At the LAK on r2SCAN geometries level, an O atom (bonded to 2 In and 2 Zn at 2.12 to 2.14 Å) in amorphous In-Ga-Zn-O (In:Ga:Zn = 3:1:1) (non-defective cell, melt-quench realization 8) (remark: such values missed their lab check; a learned potential made the glass) shows a NQCC C_Q for ¹⁷O of 2.39 MHz. At the LAK on r2SCAN geometries level, an O atom (bonded to 3 Ga; 3.10 Å from the defect) at an O vacancy holding two H (charge +2; as one H on metal and a hydroxyl; the missing O was bonded to 1 In and 2 Ga; nearest metals Ga at 1.8 Å, In at 2.2 Å, Ga at 2.5 Å, Ga at 3.4 Å and Ga at 3.8 Å) in amorphous In-Ga-Zn oxide (In:Ga:Zn = 2:3:1) (remark: such values missed their lab check; a learned potential made the glass) shows a NQCC C_Q for ¹⁷O of 5.14 MHz. At the HSE06 on r2SCAN geometries level, an O atom (bonded to 3 Ga; 2.09 Å from the defect) at an O vacancy holding one H (charge -1; as H on metal; the missing O was bonded to 3 Ga; nearest metals Ga at 1.4 Å, Ga at 1.7 Å, Ga at 2.1 Å, Ga at 3.1 Å and Ga at 3.5 Å) in non-crystalline Ga<sub>2</sub>O<sub>3</sub> (remark: such values missed their lab check; a learned potential made the glass; metals trap two of the electrons) shows a NQCC C_Q for ¹⁷O of 4.76 MHz. At the r2SCAN with semicore states level, an O atom (bonded to 4 In at 2.07 to 2.23 Å) in amorphous ternary oxide containing indium and zinc in a mole ratio of 5 to 1 (non-defective cell, melt-quench realization 3) (remark: such values missed their lab check; a learned potential made the glass; the sign means little, as η is near 1) shows a NQCC C_Q for ¹⁷O of -1.46 MHz. At the LAK on r2SCAN geometries level, an O atom (bonded to 1 In and 2 Zn; to 1 In and 3 Zn without the defect; 2.41 Å from the defect) at an O vacancy (charge +2; the missing O was bonded to 2 In and 1 Zn; nearest metals In at 2.1 Å, Zn at 2.2 Å, In at 2.3 Å, Zn at 2.6 Å and Zn at 3.2 Å) in amorphous ternary oxide containing indium and zinc in a mole ratio of 1 to 2 (remark: such values missed their lab check; a learned potential made the glass) shows a NQCC C_Q for ¹⁷O of 2.56 MHz. According to DFT-r2SCAN, an O atom (bonded to 2 In and 2 Zn; 3.35 Å from the defect) at interstitial H (charge +1; as a hydroxyl; nearest metals Ga at 2.5 Å, In at 2.7 Å, Ga at 2.9 Å, In at 3.1 Å and Zn at 3.1 Å) in amorphous InGaZnO4 (cooled at 3 K/ps) (remark: such values missed their lab check; a learned potential made the glass) has a NQCC C_Q for ¹⁷O of -1.65 MHz and an EFG asymmetry parameter η of 0.87. At the DFT-r2SCAN level, an O atom (bonded to 4 In; 2.67 Å from the defect) at interstitial H (charge -1; as H on metal; nearest metals Zn at 1.7 Å, In at 1.9 Å, In at 2.7 Å, In at 3.1 Å and In at 3.2 Å) in amorphous In-Zn oxide (In:Zn = 2:1) (remark: such values missed their lab check; a learned potential made the glass; usually not the lowest form at this charge) shows a NQCC C_Q for ¹⁷O of -2.53 MHz and an EFG asymmetry parameter η of 0.52. At the LAK on r2SCAN geometries level, an O atom (bonded to 1 In, 2 Ga and 1 Zn; 3.48 Å from the defect) at interstitial H (charge -1; as a hydroxyl; nearest metals Ga at 2.5 Å, Zn at 2.7 Å, In at 2.7 Å, Ga at 3.0 Å and In at 3.0 Å) in amorphous In-Ga-Zn-O (In:Ga:Zn = 1:4:1) (remark: such values missed their lab check; a learned potential made the glass; it may ionize in a larger cell; metals trap two of the electrons, and in HSE06 such forms are almost never as stable as charge +1; includes a lasting rearrangement of the glass) shows a NQCC C_Q for ¹⁷O of 3.02 MHz. At the LAK on r2SCAN geometries level, an O atom (bonded to 1 In and 2 Ga; 3.84 Å from the defect) (the higher in coupling of 2 such) at an O vacancy (charge +2; the missing O was bonded to 1 In and 2 Ga; nearest metals Ga at 2.0 Å, Ga at 2.1 Å, In at 2.2 Å, Ga at 3.3 Å and Ga at 3.5 Å) in amorphous ternary oxide containing indium and gallium in a mole ratio of 1 to 2 (remark: such values missed their lab check; a learned potential made the glass) shows a NQCC C_Q for ¹⁷O of 3.83 MHz. At the LAK on r2SCAN geometries level, an O atom (bonded to 4 Zn; 2.88 Å from the defect) at interstitial H (charge -1; as a hydroxyl; nearest metals Zn at 2.3 Å, Zn at 2.5 Å, Zn at 2.7 Å, In at 2.7 Å and In at 2.7 Å) in amorphous ternary oxide containing indium and zinc in a mole ratio of 1 to 3 (remark: such values missed their lab check; a learned potential made the glass; it may ionize in a larger cell; metals trap two of the electrons, and in HSE06 such forms are almost never as stable as charge +1) shows a NQCC C_Q for ¹⁷O of 2.33 MHz. At the r2SCAN with semicore states level, an O atom (bonded to 4 In at 2.13 to 2.35 Å) in amorphous In-Ga-Zn-O (In:Ga:Zn = 10:1:1) (non-defective cell, melt-quench realization 5) (remark: such values missed their lab check; a learned potential made the glass; the sign means little, as η is near 1) shows a NQCC C_Q for ¹⁷O of -3.09 MHz. According to LAK on r2SCAN geometries, an O atom (bonded to 3 In; to 4 In without the defect; 1.66 Å from the defect) at an O vacancy (charge +2; the missing O was bonded to 3 In; nearest metals In at 2.3 Å, In at 2.4 Å, In at 3.3 Å, In at 3.4 Å and In at 4.0 Å) in non-crystalline In<sub>2</sub>O<sub>3</sub> (remark: such values missed their lab check; a learned potential made the glass; includes a lasting rearrangement of the glass) has a NQCC C_Q for ¹⁷O of 4.43 MHz. At the LAK on r2SCAN geometries level, an O atom (bonded to 2 In and 1 Ga; 2.99 Å from the defect) at an O vacancy with one H 3.2 Å away (charge -1; as H on metal; the missing O was bonded to 1 In, 1 Ga and 1 Zn; the metals nearest to the vacant site are In at 1.7 Å, In at 2.0 Å, In at 2.3 Å, Zn at 2.3 Å and Zn at 3.7 Å) in amorphous In-Ga-Zn-O (In:Ga:Zn = 5:1:6) (remark: such values missed their lab check; a learned potential made the glass; the structure isn't a minimum in HSE06; metals trap two of the electrons, and in HSE06 such forms are almost never as stable as charge +1) shows a NQCC C_Q for ¹⁷O of -4.15 MHz. At the HSE06 on r2SCAN geometries level, an O atom (bonded to 2 Ga and 1 Zn; 2.88 Å from the defect) (the lower in coupling of 2 such) at an O vacancy with one H 4.0 Å away (charge +1; as H on metal; the missing O was bonded to 3 Ga; the metals nearest to the vacant site are Ga at 1.7 Å, Ga at 2.1 Å, Ga at 2.4 Å, Ga at 3.0 Å and Ga at 3.4 Å) in amorphous ternary oxide containing gallium and zinc in a mole ratio of 5 to 1 (remark: such values missed their lab check; a learned potential made the glass; includes a lasting rearrangement of the glass; the sign means little, as η is near 1) shows a NQCC C_Q for ¹⁷O of -4.39 MHz. According to DFT-r2SCAN, an O atom (bonded to 3 In and 1 Zn; 3.24 Å from the defect) at an O vacancy holding one H (charge +1; as H on metal; the missing O was bonded to 1 In, 1 Ga and 1 Zn; nearest metals Ga at 1.8 Å, Zn at 1.9 Å, In at 2.3 Å, Ga at 3.2 Å and Ga at 3.5 Å) in amorphous In-Ga-Zn-O (In:Ga:Zn = 3:2:1) (remark: such values missed their lab check; a learned potential made the glass) has a NQCC C_Q for ¹⁷O of 3.04 MHz and an EFG asymmetry parameter η of 0.76. At the HSE06 on r2SCAN geometries level, an O atom (bonded to 1 Ga and 3 Zn; 2.79 Å from the defect) at an O vacancy with one H 2.9 Å away (charge -1; as H on metal; the missing O was bonded to 4 Zn; the metals nearest to the vacant site are Zn at 1.1 Å, Zn at 1.6 Å, Zn at 2.2 Å, Zn at 3.2 Å and Zn at 3.3 Å) in amorphous In-Ga-Zn-O (In:Ga:Zn = 1:1:4) (remark: such values missed their lab check; a learned potential made the glass; metals trap two of the electrons, and in HSE06 such forms are almost never as stable as charge +1; includes a lasting rearrangement of the glass) shows a NQCC C_Q for ¹⁷O of -1.00 MHz. At the r2SCAN with semicore states level, an O atom (bonded to 1 In and 2 Ga at 1.84 to 2.15 Å) in amorphous In-Ga oxide (In:Ga = 1:5) (defect-free, quenched sample 6) (remark: such values missed their lab check; a learned potential made the glass) shows a NQCC C_Q for ¹⁷O of 5.73 MHz. At the DFT-r2SCAN level, an O atom (bonded to 2 In, 1 Ga and 1 Zn; to 3 In and 1 Zn without the defect; 1.91 Å from the defect) at an O vacancy (charge +2; the missing O was bonded to 1 In, 1 Ga and 1 Zn; nearest metals Ga at 1.8 Å, Zn at 2.1 Å, In at 2.4 Å, Zn at 3.3 Å and In at 3.4 Å) in amorphous In-Ga-Zn-O (In:Ga:Zn = 5:1:3) (remark: such values missed their lab check; a learned potential made the glass) shows a NQCC C_Q for ¹⁷O of 2.37 MHz and an EFG asymmetry parameter η of 0.88. According to DFT-r2SCAN, an O atom (bonded to 2 In and 1 Ga; to 2 In, 1 Ga and 1 Zn without the defect; 1.72 Å from the defect) at interstitial H (charge +1; as a hydroxyl; nearest metals In at 2.6 Å, Ga at 2.6 Å, In at 2.7 Å, In at 3.1 Å and In at 3.2 Å) in amorphous In-Ga-Zn oxide (In:Ga:Zn = 2:1:3) (remark: such values missed their lab check; a learned potential made the glass; includes a lasting rearrangement of the glass; the sign means little, as η is near 1) has a NQCC C_Q for ¹⁷O of -3.75 MHz and an EFG asymmetry parameter η of 0.90. According to r2SCAN with semicore states, an O atom (bonded to 1 Ga and 3 Zn at 1.91 to 2.10 Å) in amorphous In-Ga-Zn oxide (In:Ga:Zn = 1:3:6) (defect-free, quenched sample 6) (remark: such values missed their lab check; a learned potential made the glass; the sign means little, as η is near 1) has a NQCC C_Q for ¹⁷O of -2.44 MHz. According to DFT-r2SCAN, an O atom (bonded to 3 Ga and 1 Zn; to 3 Ga without the defect; 3.98 Å from the defect) at an O vacancy (charge +2; the missing O was bonded to 4 Zn; nearest metals Zn at 2.3 Å, Zn at 2.5 Å, Zn at 2.7 Å, Zn at 2.7 Å and Ga at 3.3 Å) in amorphous ternary oxide containing gallium and zinc in a mole ratio of 1 to 1 (remark: such values missed their lab check; a learned potential made the glass) has a NQCC C_Q for ¹⁷O of 3.35 MHz and an EFG asymmetry parameter η of 0.52. At the LAK on r2SCAN geometries level, an O atom (bonded to 2 Ga and 2 Zn; 3.60 Å from the defect) at an O vacancy holding one H (charge +1; as H on metal; the missing O was bonded to 1 In and 2 Zn; nearest metals Zn at 1.9 Å, Zn at 1.9 Å, In at 2.8 Å, Ga at 3.2 Å and Ga at 3.4 Å) in amorphous In-Ga-Zn oxide (In:Ga:Zn = 1:1:2) (remark: such values missed their lab check; a learned potential made the glass) shows a NQCC C_Q for ¹⁷O of -1.33 MHz. According to DFT-r2SCAN, an O atom (bonded to 2 In and 2 Ga; 3.97 Å from the defect) at an O vacancy with one H 2.3 Å away (charge -1; as H on metal; the missing O was bonded to 1 In, 2 Ga and 1 Zn; the metals nearest to the vacant site are Ga at 1.6 Å, In at 1.7 Å, Ga at 2.5 Å, Zn at 2.6 Å and In at 3.7 Å) in amorphous In-Ga-Zn-O (In:Ga:Zn = 1:2:1) (remark: such values missed their lab check; a learned potential made the glass; metals trap two of the electrons, and in HSE06 such forms are almost never as stable as charge +1; the sign means little, as η is near 1) has a NQCC C_Q for ¹⁷O of -2.58 MHz and an EFG asymmetry parameter η of 0.99. According to HSE06 on r2SCAN geometries, an O atom (bonded to 1 Ga and 2 Zn; 3.17 Å from the defect) at an O vacancy holding one H (charge -1; as H on metal; the missing O was bonded to 4 Zn; nearest metals Zn at 1.6 Å, Zn at 1.8 Å, Zn at 1.8 Å, Zn at 2.5 Å and Zn at 3.4 Å) in amorphous ternary oxide containing gallium and zinc in a mole ratio of 1 to 5 (remark: such values missed their lab check; a learned potential made the glass; metals trap two of the electrons, and in HSE06 such forms are almost never as stable as charge +1) has a NQCC C_Q for ¹⁷O of 5.86 MHz.